At the r²SCAN level, RuNi4Al5(101) surface (P4/m, no. 83) (10.7-Å-thick slab) (remark: doubtful: it includes the strain energy of another functional's geometry) shows a surface formation energy of 2.37 J m⁻².

According to r²SCAN+SOC, Ti2TaCu6(10-10) surface (P6/mmm, no. 191) (12.6-Å-thick slab) (remark: doubtful: it includes the strain energy of another functional's geometry) has a surface formation energy of 2.39 J m⁻².

According to r²SCAN, Mg2Sc2Ir4B(101) surface (I4/mmm, no. 139) (9.4-Å-thick slab) has a surface formation energy of 1.65 J m⁻².

According to HSE, Cs2BaI4(010) surface (C2/m, no. 12) (5.1-Å-thick slab) has a surface formation energy of 0.10 J m⁻².

At the MACE-MPA-0+D3(BJ) (machine-learned potential) level, CaInO2Cl(100) surface (C2/m, no. 12) (10.8-Å-thick slab) shows a surface formation energy of 0.85 J m⁻².

According to PET-OMat-S (machine-learned potential), MoRh2(001) surface (Pnma, no. 62) (4.1-Å-thick slab) has a surface formation energy of 2.60 J m⁻².

According to HSE, the (10-10) surface of Hf3Ti3Ge2Si (P-62m) (12.1 Å film) (remark: doubtful: it includes the strain energy of another functional's geometry) has a surface formation energy of 2.42 J m⁻².

At the SevenNet-0 (machine-learned potential) level, Ti6CrGa5(001) surface (Immm, no. 71) (12.0-Å-thick slab) shows a surface formation energy of 1.43 J m⁻².

According to r²SCAN, the (11-20) surface of Ta2AlC (R3m) (7.7 Å film) has a surface formation energy of 2.97 J m⁻².

At the r²SCAN level, the (0001) surface plane of trisodium bismuthide (Na3Bi) (P-3c1, no. 165) (14.4-Å-thick slab) shows a surface formation energy of 0.28 J m⁻².

At the SevenNet-l3i5+D3(BJ) (machine-learned potential) level, the (100) surface of Rb2MgCl2I2 (I4/mmm) (5.1 Å film) shows a surface formation energy of 0.23 J m⁻².

At the GGA-PBEsol level, MgFe6Ge4(10-11) surface (R-3m, no. 166) (12.6-Å-thick slab) shows a surface formation energy of 1.68 J m⁻².

At the MACE-MPA-0 (machine-learned potential) level, marcasite-type ruthenium dinitride(100) surface (4.1-Å-thick slab) shows a surface formation energy of 1.09 J m⁻².

At the GGA-PBEsol level, Mg5MnPt6(001) surface (Immm, no. 71) (12.4-Å-thick slab) shows a surface formation energy of 1.61 J m⁻².

According to BLYP, Sc2IrCoGa4(010) surface (Amm2, no. 38) (4.1-Å-thick slab) (remark: doubtful: it includes the strain energy of another functional's geometry) has a surface formation energy of 1.08 J m⁻².

According to GGA-PBEsol, ordered Ba2.5Ca0.5Mg2(101) surface (P4/mmm, no. 123) (4.2-Å-thick slab) has a surface formation energy of 0.55 J m⁻².

According to r²SCAN, YScCSe(11-20) surface (R3m, no. 160) (3.6-Å-thick slab) has a surface formation energy of 1.10 J m⁻².

At the optB86b-vdW level, Sn3Se4(110) surface (C2/m, no. 12) (7.6-Å-thick slab) (remark: doubtful: it includes the strain energy of another functional's geometry) shows a surface formation energy of 0.44 J m⁻².

According to PET-MAD-S 1.6 (machine-learned potential), SrCaGe(10-10) surface (P-62m, no. 189) (20.8-Å-thick slab) has a surface formation energy of 0.74 J m⁻².

According to GAM, Rb2P2MnS6(010) surface (P21/c, no. 14) (6.1-Å-thick slab) (remark: doubtful: it includes the strain energy of another functional's geometry) has a surface formation energy of 0.14 J m⁻².

At the GGA-PBEsol level, CoPt5(101) surface (P4/mmm, no. 123) (10.6-Å-thick slab) shows a surface formation energy of 2.20 J m⁻².

At the GGA-PBEsol level, the (010) surface of NaLiTe (Pnma) (9.1 Å film) shows a surface formation energy of 0.43 J m⁻².

At the GGA-PBEsol level, the (11-20) surface of Ba2SeTe (R-3m) (14.3 Å film) shows a surface formation energy of 0.59 J m⁻².

At the SOGGA level, V2Pt3Zn(110) surface (P4/mmm, no. 123) (7.7-Å-thick slab) (remark: doubtful: it includes the strain energy of another functional's geometry) shows a surface formation energy of 2.81 J m⁻².

According to HSEsol, Hg2ZnSTe2(100) surface (I-4m2, no. 119) (10.9-Å-thick slab) (remark: doubtful: it includes the strain energy of another functional's geometry) has a surface formation energy of 0.23 J m⁻².

At the DFT-LDA level, the (11-20) surface of CsScCdCl6 (P312) (13.3 Å film) (remark: doubtful: it includes the strain energy of another functional's geometry) shows a surface formation energy of 0.26 J m⁻².

At the GGA-PBEsol level, TiAu2(101) surface (I4/mmm, no. 139) (15.8-Å-thick slab) shows a surface formation energy of 2.14 J m⁻².

At the r²SCAN+SOC level, Zr6N5(110) surface (C2/m, no. 12) (13.9-Å-thick slab) (remark: doubtful: it includes the strain energy of another functional's geometry) shows a surface formation energy of 2.33 J m⁻².

At the GGA-PBEsol level, the (11-20) surface of Cs3RbK2Sb2 (P3m1) (15.4 Å film) shows a surface formation energy of 0.24 J m⁻².

According to r²SCAN, the (111) surface of Tl2PtCl6 (Fm-3m) (5.6 Å film) has a surface formation energy of 0.08 J m⁻².

According to HSE, AgAl3(001) surface (P4/nmm, no. 129) (15.8-Å-thick slab) (remark: doubtful: it includes the strain energy of another functional's geometry) has a surface formation energy of 1.16 J m⁻².

According to r²SCAN, Sc2Rh4ZnSn(10-10) surface (R-3m, no. 166) (5.1-Å-thick slab) has a surface formation energy of 1.91 J m⁻².